Computed values

## O1-NiO₂ (P-3m1)
r2SCAN+U+rVV10 results
shear modulus G: 54.5 GPa
tensile modulus: 135 GPa
Poisson's ratio ν: 0.24
ρ_calc: 5.21 g cm⁻³
hydrostatic bulk modulus: 44.9 GPa
A^U: 13